{"formula": "SrAu₂SiSe₄", "sg": "I222", "case": "(010) slab, 7.7 Å thin film", "xc": "r2SCAN", "calculated minimum direct band gap [eV]": 1.985}
{"formula": "ordered Ta₀.₅Nb₀.₅Al", "sg": "P4/mmm", "case": "neutral niobium on the tantalum site (Nb_Ta), 32-atom supercell, referenced to the pure elements", "xc": "PET-OMat-S (machine-learned potential)", "defect formation energy [eV]": -0.13}
{"formula": "Cd₄Zn₂S₅Te", "sg": "P3m1", "case": "neutral cadmium on the zinc site (Cd_Zn) (next to 4 S), 36-atom supercell, referenced to the pure elements", "xc": "PBEsol+D3", "remark": "doubtful: it includes the strain energy of another functional's geometry", "defect formation energy [eV]": -0.17}
{"formula": "AgCuS", "sg": "Cmcm", "case": "substitutional phosphorus on the sulfur site (P_S), on 1 of 8 sublattice sites", "xc": "r2SCAN+D3(BJ)+SOC", "remark": "doubtful: it includes the strain energy of another functional's geometry", "substitution energy E_sub [eV]": 0.78}